Computed values

Within ωB97M-V//r2SCAN+rVV10, the reaction O-H* + GaMe3 → O-GaMe2* + CH4 (GaMe3 = trimethylgallium) on amorphous SiO2 with 4.1 OH per nm² (1.45 nm² cell) (remark: r2SCAN+rVV10 missed its lab check on barriers; one patch of a glass that a learned potential made; the slab has a lower form) is found to have an ETS − EIS, with the adsorbed state as initial state (IS) of 0.58 eV and an ETS relative to the separated reactants of -0.22 eV.

the dissociation of Al(N(CH₃)₂)Cl* into Al(N(CH₃)₂)* and Cl* on Al/Rh-terminated RhAl(110) was studied in harmonic transition-state theory on r2SCAN+rVV10//rev-vdW-DF2 (remark: the same calculation in rev-vdW-DF2 missed its lab check on barriers), where its log10 of the forward rate constant in s⁻¹ at 200 °C equals 7.1, its log10 of the forward rate constant in s⁻¹ at 300 °C equals 8.3, its log10 of the forward rate constant in s⁻¹ at 400 °C equals 9.1 and its log10 of the backward rate constant in site⁻¹ s⁻¹ at 300 °C and unit coverages equals 10.4.

1,3-cyclohexadiene adsorbed on bare Cu(111) (molecular adsorbate, areal density 1.14 nm⁻²) was studied in r2SCAN+rVV10, where its net QTAIM charge of the adsorbate equals -0.20 e and its ΔΦ_ads equals -1.20 eV.

Within r2SCAN meta-GGA, a Zn atom (bonded to 5 O; 3.49 Å from the defect) at interstitial H (charge +1; as a hydroxyl; nearest metals Zn at 2.3 Å, In at 2.6 Å, In at 2.7 Å, In at 2.8 Å and In at 2.9 Å) in amorphous In-Ga-Zn-O (In:Ga:Zn = 5:1:3) (remark: not checked against measurements; a learned potential made the glass; without the cell's charged background, about 0.2 eV higher per unit of positive charge; with the core hole its sign may differ) is found to have a ΔEB(Zn 1s, initial state) with respect to the pristine-film Zn average of -0.09 eV and a Zn 1s binding energy shift in the initial-state approximation, relative to the same atom without the defect of 0.03 eV.